First-principles data

r2SCANh run on Be3 S4 Te2 Zn3 (P3m1, trigonal), under biaxial strain of -1.5% in the (0001) plane finished: calculated smallest direct gap = 2.400 eV
OFR2 run on Ba3Ga2Ge2 (Immm) finished: cell volume per atom = 30.0 Å^3/atom
HSE06@PBE run on ordered MoS0.25Se0.75Te (Cm, monoclinic) finished: calculated bandgap = 1.00 eV
r²SCAN run on C2 Se1 Sn1 Zr4 (P-6m2, hexagonal), under biaxial strain of -1.5% in the (0001) plane finished: lattice constant a = 3.378 Å, c lattice constant = 13.75 Å, density = 7.168 g/cc, mean nearest-neighbour distance = 2.469 Å, smallest first-neighbour distance of zirconium = 2.310 Å, maximum first-shell bond length around zirconium = 2.316 Å
optPBE-vdW run on In1 Se1 (C2/m, monoclinic) finished: calculated bandgap = 0.92 eV [lab value: In1 Se1 (γ, R3m): band gap 1.25 eV (single crystal, 298 K, PL peak energy, exfoliated multilayer flake about 20 nm thick, photoluminescence)]
r²SCAN run on Au2 Mg1 S2 Se2 Si1 (C2, monoclinic) (remark: doubtful) finished: harmonic mean of the directional hole effective masses = 1.077 m_e
r2SCAN+D3(BJ) run on C4H5N2O3P (P21/c, monoclinic) finished: electron effective mass = 2.90 m_e
SevenNet-l3i5+D3(BJ) (machine-learned potential) run on O11 Sc2 Si4 (P-1, triclinic) (remark: without LO-TO splitting) finished: top zone-centre optical mode = 1058 cm⁻¹
MACE-MPA-0 (machine-learned potential) run on Ag2 Co3 Ta2 (R3m, rhombohedral) finished: cell volume per atom = 15.2 Å^3/atom
r²SCAN run on Al2 As4 B1 In1 (Cm, monoclinic) finished: density = 4.567 g/cc, mean nearest-neighbour distance = 2.305 Å, lattice constant a = 14.69 Å, lattice constant b = 3.923 Å, c lattice constant = 6.813 Å, conventional-cell β = 117.4 deg
SevenNet-l3i5 (machine-learned potential) run on Cd1 O3 Pb2 (I4/mmm, tetragonal) finished: cell volume per atom = 17.6 Å^3/atom
OFR2 run on F6 K1 Ta1 (R-3m, rhombohedral) (remark: doubtful) finished: harmonic mean of the directional hole effective masses = 5.599 m_e